DFT results

According to PBE0, tetragonal CdClF (P4/nmm, no. 129) has an enthalpy of formation of -1.7 eV/atom.